Within PBEsol+D3(BJ), the (010) Ag2Te3 surface (Immm, #71) (film thickness 4.3 Å) is found to have a density of states within about 0.2 eV of the Fermi level of 0.503 states/eV per atom. Within LDA, a (11-20)-oriented slab of ScCu4P2 (ca. 8 Å thick, in the ordered crystal's own setting) is found to have a density of states within about 0.2 eV of the Fermi level of 0.247 states/eV per atom. Within r2SCAN, NdRhSi3 (I4mm, #107) is found to have a density of states within about 0.2 eV of the Fermi level of 0.394 states/eV per atom, a spin polarisation near the Fermi level of 24.03 % and a largest spin moment on one atom of 2.804 μB. Within rVV10, a (010)-oriented slab of Sc3Sb2Te (around 12 Å thick, {110} surface in the parent cubic setting) is found to have a density of states within about 0.2 eV of the Fermi level of 0.698 states/eV per atom. The (100) surface of V5GaAl2 (I4/mmm) (7.3 Å film) was studied in LDA, where its density of states within about 0.2 eV of the Fermi level equals 0.939 states/eV per atom. A (11-20) film of Fe3CoNi (about 7 Å thick) was studied in r2SCAN (remark: not the ground state), where its density of states within about 0.2 eV of the Fermi level equals 0.676 states/eV per atom, its spin polarisation near the Fermi level equals -58.98 % and its largest spin moment on one atom equals 3.227 μB. The (10-10) surface of Ti5Si (R32) (7.2 Å film) was studied in BEEF-vdW, where its density of states within about 0.2 eV of the Fermi level equals 1.413 states/eV per atom. Within PBEsol, the (001) BaPtGe surface (P213, #198) (film thickness 6.7 Å) is found to have a density of states within about 0.2 eV of the Fermi level of 0.544 states/eV per atom. Within PBEsol, the (100) MnGa3 surface (P42/mnm, #136) (film thickness 12.3 Å) is found to have a density of states within about 0.2 eV of the Fermi level of 0.533 states/eV per atom, a spin polarisation near the Fermi level of 31.30 % and a largest spin moment on one atom of 2.561 μB. Ti3RuZn2 (P4/mmm) was studied in r2SCAN, where its density of states within about 0.2 eV of the Fermi level equals 0.405 states/eV per atom. the (110) orthorhombic platinum silicide surface (film thickness 4.5 Å) was studied in r2SCAN+SOC (remark: doubtful), where its density of states within about 0.2 eV of the Fermi level equals 0.340 states/eV per atom. Within r2SCAN+SOC, the (100) YRh2Ga2 surface (P4/nmm, #129) (film thickness 4.2 Å) (remark: doubtful) is found to have a density of states within about 0.2 eV of the Fermi level of 0.577 states/eV per atom. A (100) film of HfTiV2O8 (about 10 Å thick (on the ordered crystal's own axes), with Se for the outermost O) was studied in HSE06, where its density of states within about 0.2 eV of the Fermi level equals 0.082 states/eV per atom, its spin polarisation near the Fermi level equals 67.13 % and its largest spin moment on one atom equals 1.259 μB. Within LDA, the (100) BaPtAuBiSb surface (P21/m, #11) (film thickness 9.8 Å) is found to have a density of states within about 0.2 eV of the Fermi level of 0.444 states/eV per atom. the (110) Nb8In surface (I4/mmm, #139) (film thickness 13.9 Å) was studied in rMS-RPBEl, where its density of states within about 0.2 eV of the Fermi level equals 1.133 states/eV per atom. Within optB88-vdW, the (100) surface of LaPdSb2 (P4/nmm) (9.0 Å film) is found to have a density of states within about 0.2 eV of the Fermi level of 0.692 states/eV per atom.